Calculated properties

HfInBiSe (space group Cmm2); r²SCAN+rVV10; maximum on-site magnetic moment: 0.27 Bohr magnetons; magnetisation μ_0M: 0.00 T; abs((N_↑ − N_↓)/(N_↑ + N_↓)) at E_F: 0.00 %; energy advantage of parallel spin alignment over the best alternative arrangement: -8 meV per magnetic atom
YV5Co3 (space group P-3m1); DFT-r2SCAN (remark: the magnetic order is undecided); net magnetic moment μ: 0.3 μB/atom
orthorhombic NdCrO3, (100)-oriented surface; r²SCAN+U; specific surface energy: 1.7 J/m^2
NaMoRe2O6 (space group P-1); DFT-r2SCAN; computed minimum direct energy gap: 1.05 eV
RbInO2 (space group I-42d); DFT-HSE06; computed bandgap energy: 3.2 eV
In5Si2 (space group R-3m); DFT-r2SCAN; volume: 26 Å³ per atom
YCuAlP (space group P4/nmm); r²SCAN+rVV10; ρ_calc: 4.65 g/cm^3; E_hull (compound itself excluded from the hull): 278 meV atom⁻¹; E_coh: 4.72 eV/atom; N(E_F): 0.26 per eV per atom
TiO2 (space group P-31m); r²SCAN+U+rVV10; ρ_calc: 4.35 g/cm^3; vs expt.: TiO2 (phase not stated): density = 4.26 g/cm³